DFT results

optB88-vdW//r2SCAN+rVV10 run on bare TiN(100), TiCl4 adsorbed on a full inhibitor layer of acetic acid (bound by AcOH → C2H3O2* + ½ H2; 5.6 per nm²), less one molecule per cell,, 1.78 nm² cell (remark: not checked against measurements) finished: ΔE_ads for the molecularly adsorbed state (negative = stable) = -1.70 eV
r²SCAN run on Σ13 (320)[001] symmetric tilt grain boundary in diamond-cubic Ge finished: nearest-neighbor Ge-Ge distance = 2.40 Å
r2SCAN+rVV10 run on Si(111), with one Cl on each top Si atom, after adsorbing 3.5 Cl per nm², 1.15 nm² cell (remark: a rebuilt layer, which a real surface needn't reach) finished: q_Si from Bader analysis before modification, averaged over surface Si that will bond to 1 added Cl = -0.01 e, final-state mean Bader charge of surface silicon bonded to 1 added Cl = 0.29 e, starting mean length of the surviving Si–Si back bonds at surface Si to which 1 added Cl will be bonded = 2.354 Å, mean Si–Si back-bond length after modification, intact back bonds of surface Si bonded to 1 added Cl = 2.330 Å
r²SCAN run on Σ5 (310)[001] symmetric tilt grain boundary in rock-salt TaC (remark: not checked against measurements) finished: work of separation = 2.44 J/m2
ωB97M-V//ωB97X-D3(BJ) run on vapor-phase addition reaction between Ta((CH₃)₃CN)(N(CH₃)₂)3 and H₂O that yields Ta((CH₃)₃CNH)(N(CH₃)₂)3(OH) (remark: not checked against measurements) finished: enthalpy of the singlet transition state relative to the separated reactants at 298 K = 9.0 kJ mol⁻¹
r2SCAN+rVV10 run on isolated slab with 16 metal-atom layers built from bulk P21/c ZrO₂ in the (1̄01) orientation, unpassivated (remark: not checked against measurements) finished: effective coordination number in cation layer 1 from the surface, averaged over both faces = 4.8, effective coordination number in cation layer 2 from the surface, averaged over both faces = 6.8, effective coordination number in cation layer 3 from the surface, averaged over both faces = 6.9, effective coordination number in cation layer 4 from the surface, averaged over both faces = 6.8, effective coordination number in cation layer 5 from the surface, averaged over both faces = 6.8, effective coordination number in cation layer 6 from the surface, averaged over both faces = 6.7
r2SCAN+rVV10 run on Ti(NMe2)4 adsorbed on hydroxylated bixbyite Y2O3(111), with 3.1 bridging OH per nm², non-dissociative adsorption, θ = 0.52 nm⁻² finished: sum of the net atomic Bader charges over the adsorbate = -0.18 e, ΔE_vac on adsorption = 0.08 eV
r2SCAN-D4/SMD//B3LYP-D4 with no outer waters run on aqueous conversion of [MoO2(H2PO4)2(OH)(H2O)]⁻ (distorted octahedral, singlet, ligand bound by 2 phosphoryl O, protonated at phosphoryl O ×4) to [MoO2(HPO4)(H2PO4)(H2O)]⁻ (octahedral, singlet, ligand bound by 3 phosphoryl O, protonated at phosphoryl O ×3), balanced by liquid water; ligand, in any protonation state: phosphate (remark: not checked against measurements) finished: standard Gibbs energy change at 25 °C = -2.1 kJ mol⁻¹
rev-vdW-DF2 run on the reaction SiH2OCH(CH2N(CH3)2)(CH3)* → SiHOCH(CH2N(CH3)2)(CH3)* + H* on Si-terminated NiSi2(111) finished: d(Si–H) at the transition state for the bond being cleaved = 2.10 Å, absolute value of the transition-state imaginary frequency, frozen slab = 353 1/cm, net QTAIM charge on the adsorbate in the transition state = -0.42 e, ZPE correction to the forward barrier = -0.10 eV
r²SCAN run on amorphous InGaZnO4 (cooled at 3 K/ps), Zn atom (bonded to 3 O and 1 H; to 4 O without the defect; 1.70 Å from the defect) at an O vacancy holding two H (charge +2; as one H on metal and a hydroxyl; the missing O was bonded to 1 In, 1 Ga and 2 Zn; nearest metals Ga at 1.9 Å, Zn at 2.1 Å, Zn at 2.5 Å, In at 2.6 Å and Ga at 3.5 Å) (remark: not checked against measurements; a learned potential made the glass; includes a lasting rearrangement of the glass; without the cell's charged background, about 0.2 eV higher per unit of positive charge; with the core hole its sign may differ) finished: ΔEB(Zn 1s, initial state) with respect to the pristine-film Zn average = 0.44 eV, initial-state zinc 1s core-electron binding energy minus that of the same atom without the defect = 0.46 eV
PBE0-D3(BJ) run on the gas-phase reaction TeH(iPr) → Te + C3H8 (remark: not checked against measurements; the products need a change of spin) finished: one-step enthalpy of the transition state relative to the reactants at 298 K = 151.6 kJ mol⁻¹, one-step entropy change on activation at 298 K and 1 bar = -5 J/(mol K)
G0W0 from r2SCAN + r2SCAN+rVV10 relaxation energies run on 2H-MoSe₂ [P6₃/mmc, No. 194], C in an interstitial position (remark: a lower state may be missing; not converged with the cell's size; not checked against measurements) finished: ε(0/-) − Ev = 0.77 eV
RPBE//r2SCAN+rVV10 run on amorphous AlF3, reaction Al* + F* + CH4(g) → Al(CH3)* + HF(g) at a top Al atom (originally bonded to 5 F), 1.39 nm² cell (remark: not checked against measurements; one site of one small amorphous model) finished: reaction energy of the ligand's uptake = 1.81 eV
HSE06+rVV10 on r2SCAN+rVV10 geometries run on one Mo atom on free-standing monolayer 1H-MoS2 with one S vacancy in the upper face, at 2% biaxial tension, where it lands from above, in a periodic sheet of 80 atoms finished: ε_HOMO relative to E_vac on the atom's side = -6.07 eV, LUMO energy relative to the vacuum level on the atom's side = -4.61 eV
PBE0-D3(BJ) on r2SCAN+rVV10 geometries run on vitreous MgAl₂O₄, reaction Mg-O + H2O → Mg-OH + H-O of one molecule with one Mg-O bond, at one 2.14 Å bond picked for a low product, with the attacked Mg bonded to 5 O, and the leaving O to 2 Al and 2 Mg at angles of 106°, 116° and 130° to the bond (remark: barely checked against measurements; a learned potential made the glass; other bonds change too; probably about 0.2 eV too low, to judge by coupled cluster on molecules; the search is unsure in glasses with a metal; includes a lasting rearrangement of the glass) finished: relative TS energy ΔETS (w.r.t. the gas-phase reactant and guest-free glass) = 0.17 eV
r²SCAN run on CuAu-I ordered In₀.₅Ga₀.₅As, H–vacancy defect pair (Hᵢ–Va_In), q = -2, mostly random alloy modeled by alternating In/Ga (001) layers finished: average Bader charge of 2 In atoms 4.0 Å from the defect center = 0.68 e, average Bader charge of 2 Ga atoms 4.2 Å from the defect center = 0.64 e, net Bader charge of one indium atom located 4.4 Å from the centre of the defect = 0.69 e, average Bader charge of 2 Ga atoms 4.6 Å from the defect center = 0.65 e
GGA-PBEsol run on polar o-HfO₂ co-doped with cation-site Sc (12.5%) and anion-site F (6.25%), cell relaxed to zero stress, single Hf₂₈Sc₄O₆₀F₄ SQS, all units switched together via the tetragonal structure (remark: the same calculation in r2SCAN+rVV10 missed its lab check; the tetragonal structure is distorted; real films switch at far lower fields) finished: forward intrinsic coercive field (maximum-slope estimate from the switching path) = 21.3 MV/cm, backward intrinsic coercive field (maximum-slope estimate from the switching path) = 18.1 MV/cm
rev-vdW-DF2//r2SCAN+rVV10 run on otherwise clean In0.25Ga0.75N(10-10), reaction Mg(C5H5)2(g) + NH2* → NH(MgC5H5)* + C5H6(g) (exchange with a surface group; the two bonds swap partners) at a surface Ga atom, a neighbouring N bears H, 1.39 nm² cell (remark: not checked against measurements; one random arrangement of the alloy) finished: reaction energy ΔE, separated reactants → separated products = -0.46 eV, pre-desorption reaction energy, from separated reactants to adsorbed products = -1.34 eV, energy cost of desorbing the gaseous product from the surface = 0.88 eV
LAK run on Ti_Hf in the TiN(111)/m-HfO₂(001)/TiN(111) stack, 2.8 Å from the outermost electrode plane at interface 1, site bonded to 6 O, 6.3×10¹³ cm⁻² (remark: one site in one model) finished: number of electrons transferred from the defect to the electrode (Bader) = -0.11, atoms-in-molecules (AIM) net charge on the titanium atom = 1.94 e
r2SCAN+rVV10//rev-vdW-DF2 run on the reaction AlH2(N(CH3)3)* → AlH2* + N(CH3)3* on Rh(111) (remark: this method puts whole depositions too far uphill; a bond is so stretched that an adsorbate may be little more than its pieces; the slab's lower magnetic state isn't used) finished: reaction energy for separately adsorbed reactants and products = 0.43 eV
ωB97X-D3(BJ) run on gaseous c-C4H8⁺, doublet, cation of: cyclobutane finished: ZPVE = 2.906 eV
r2SCAN+rVV10 run on N₂H₄ on AlN(0001), top Al atoms three-quarters NH₂-terminated and one-quarter NH₃-terminated, non-dissociative adsorption, θ = 1.00 nm⁻² (remark: the slab has an unscreened polarization field) finished: minimum H···N distance of the N–H···N hydrogen bonds donated by the adsorbate = 2.33 Å, largest change in nitrogen-hydrogen bond length on adsorption = 0.005 Å, largest change in d(N–N) from the free to the adsorbed molecule = 0.000 Å
scalar-relativistic PBE0 run on free pair of neutral nickel and germanium atoms, lowest state found, impact parameter b = 0, vs. Ecm (remark: not checked against measurements) finished: distance of closest approach at 1000 eV = 0.554 Å, distance of closest approach at 3000 eV = 0.3891 Å
optB88-vdW//rev-vdW-DF2 run on Si₂W [I4/mmm, No. 139], (1 0 1) surface plane, outer planes as cut: Si/Si/W/Si at depths of 0.0/1.0/2.0/3.0 Å, axes: 3.2 × 3.2 × 7.9 Å (remark: not checked against measurements) finished: γ_surf (at mid-range chemical potentials) = 2.5 J/m2